OH-terminated amorphous HfO2 (6.7 OH nm⁻²), reaction C4H9S* + H* → BuSH at a full inhibitor layer of butanethiol (bound by BuSH + OH* → C4H9S* + H2O; 3.3 per nm²), slab cell with a surface area of 1.19 nm² / transition-state theory on optB88-vdW//r2SCAN+rVV10 (remark: r2SCAN+rVV10 missed its lab check on layers' densities and losses; one patch of a glass that a learned potential made) / kB T² d ln k_fwd/dT at 250 °C: 0.77 eV / log10[k₊ (s⁻¹)] for the forward reaction at 250 °C: 5.2 / common logarithm of the rate coefficient for the reverse process (per second) at 250 °C: 12.7 / Arrhenius activation energy for product desorption into the gas phase at 250 °C: 1.45 eV / log10 of the desorption rate constant of the gaseous product in s⁻¹ at 250 °C: 3.8
bare Si(100), with buckled dimers (p(2×2)), one impact of a neutral 50 eV Ar atom, incident at 75° from the normal, on a line that passes 0.90 Å from Si at the top and 1.96 Å from Si 0.7 Å below the top, slab at 0 K / r2SCAN+rVV10 on r2SCAN geometries (remark: not checked against measurements; one trajectory, not a mean; too near zero to tell its sign) / reaction energy for initial slab + free projectile → relaxed slab + outgoing species at rest: -0.01 eV
corundum-type Ga2O3, titanium dopant on a gallium site (TiGa), +1 charge state, 1 × 10²⁰ defects per cm³, excluding scattering by free carriers, isotropic average / r2SCAN + T-matrix and Boltzmann transport (remark: this method missed its lab check on dopants that give free carriers) / κL (300 K, defect mass perturbation only): 16.2 W m⁻¹ K⁻¹
the C2/m CuAl(010) / 7.4 F atoms per nm² / C2/m CuAl(010) junction, listed from the bottom up, close-packed rows parallel / r2SCAN + Landauer transport (remark: this method missed its lab check on sharp joins of pure metals; an idealized interface; a lower structure may exist) / area-normalized resistance: 1.16 fΩ m² / mean probability of electron backscattering at the interface: 42.2 % / area-normalized Landauer conductance: 0.3639 ×10¹⁵ S/m²